Computed values

## amorphous HfO2 with 6.7 OH/nm², reaction O-H* + Hf(OiPr)4 → O-Hf(OiPr)3* + iPrOH (Hf(OiPr)4 = tetraisopropoxohafnium) at a full inhibitor layer of aniline (bound by aniline + OH* → C6H6N* + H2O; 4.2 per nm²), less one molecule per cell,, 1.19 nm² periodic slab model
ωB97M-V//r2SCAN+rVV10 results
remark: not checked against measurements; from a constrained structure, not a true saddle; one patch of a glass that a learned potential made; the true top may be higher
transition-state energy (relative to the separated reactants): -0.14 eV
shift of the transition-state energy by the inhibitor (inhibited less uninhibited surface, each at its best site): 2.60 eV